Calculated properties

Q: What does r2SCAN meta-GGA give for Ra$_2$AmSbO$_6$ (R$\bar{3}$m)?
A: The saturation magnetic polarisation J$_s$ is 0.43 T.